Ti5Ga2Sn [I4/mcm] | r2SCAN | magnetic ordering temperature in the mean-field approximation: 336 K | Curie–Weiss temperature: 336 K
monoclinic FeAu2InO6 [C2/c] | r2SCAN+U | principal component of the electric field gradient at the gold site: 10.7 ×10²¹ V/m² | ηQ(Au): 0.50 | size of the Au NMR quadrupolar coupling CQ: 141 MHz | highest pure quadrupole resonance frequency of gold: 73.4 MHz
hexagonal Ba4OI6 [P63mc] | r2SCAN+rVV10 and r2SCAN | conduction-band polaron mass: 4.5 m_0
orthorhombic NbPtZn [Immm] | r2SCAN | ηQ(Nb): 0.68 | principal component of the electric field gradient at the platinum site: 17.7 ×10²¹ V/m² | ηQ(Pt): 0.63
rhombohedral LAO [R-3c], nitrogen–vacancy defect pair (N(O)–V(Al)) | r2SCAN (remark: N_O–v_Al(+5) may not be converged; the host may rearrange around N_O–v_Al(+4)) | ε(+5/+4) − Ev: -0.09 eV
interface of GaPSb (Sb fraction 0.6875) with InAlAs (In fraction 0.4375), (001) orientation, at the in-plane lattice constant of InP | HSE06 + spin-orbit coupling | conduction band offset Ec(second layer) − Ec(first layer): -0.174 eV | theoretical band gap Eg of the first layer: 0.926 eV
Ba2Ag4Sn3Sb [P-4m2] | r2SCAN | elastic stiffness C44: 15.2 GPa
tetragonal Y2Pt3AuSn4 [P-4m2], recoil-free γ-ray resonance absorption by gold-197 | r2SCAN | electric quadrupole splitting at the gold nucleus: -0.69 mm/s | principal component of the electric field gradient at the gold site: -6.55 ×10²¹ V/m² | ηQ(Au): 0.00
monoclinic Cu2CdGeTeSe3 [Cm], cobalt-on-copper substitution | HSE06 | ε(+1/0) − Ev: 0.66 eV | Ec − ε(+1/0): 0.14 eV
orthorhombic TaMnGe [Pnma] | r2SCAN + spin-orbit coupling | magnetocrystalline anisotropy coefficient: 1.55 MJ/m³ | anisotropy energy E_ani: 0.43 meV per magnetic atom | anisotropy field: 6.8 T | magnetic hardness parameter: 2.45 | theoretical limit of the magnetic energy product (BH)_max: 64 kJ/m³
rhombohedral Ag3IrBr8 [R-3m], recoil-free γ-ray resonance absorption by iridium-193 | r2SCAN+rVV10 | electric quadrupole splitting at the iridium nucleus: 0.33 mm/s | principal component of the electric field gradient at the iridium site: 2.14 ×10²¹ V/m² | ηQ(Ir): 0.00
triclinic Sr5Mo2N7 [P-1] | HSE06 + spin-orbit coupling | intrinsic carrier concentration at 900 K: 1.5e+15 per cm³
SrSnTeSe [Pmm2] | r2SCAN+rVV10 shifted to the HSE06 gap | optical absorption coefficient for vertical transitions at a wavelength of 589 nm: 40 per μm
Ca3BiP [Pnma] | r2SCAN + spin-orbit coupling (remark: The undoped crystal's own electrons and holes change the coefficient by 10 μV/K or more up to 10¹⁸ per cm³ at 900 K, and the second set's often at heavier doping and lower temperature too. Those values hang on the gap, and on giving electrons and holes the same relaxation time. r2SCAN usually makes a gap too narrow) | Seebeck coefficient along b at zero doping and T = 900 K: 188 μV K⁻¹
cubic Yb4Rh7As6 [Im-3m] | r2SCAN | magnetic moment per atom: 0.1 μB per atom
rhombohedral InTe (indium monotelluride) [R-3m], tellurium vacancy | DD-RSH-CAM | ε(0/−1) − Ev: 0.67 eV | Ec − ε(0/−1): 0.50 eV | ε(−1/−2) − Ev: 0.78 eV | Ec − ε(−1/−2): 0.39 eV